Computed values

compound	symmetry	theory	result
Mg14MnCrO16	Pmmm	r²SCAN+U shifted to the HSE06 gap	refractive index n (λ → ∞) 1.75; high-frequency dielectric constant ε∞ 3.05; refractive index at a wavelength of 589 nm 1.77; long-wavelength Δn 0.018; Δn at 589 nm 0.021; direct-transition absorption onset at α = 1 × 10⁴ cm⁻¹ 2.80 eV
Zr2Ag2In	Cmmm	r2SCAN	bulk modulus B0 106 GPa
hexagonal Al9RhSr	P6_3/mmc	r2SCAN	CIELAB lightness L* 84; color coordinate a* 2; yellowness (b*) -2; chroma C* 3
cubic AuCa6IrSr2	Fm-3m	r2SCAN	NN Ca–Ir separation 2.78 Å; NN Ca–Au separation 2.97 Å; NN Sr–Ca separation 4.07 Å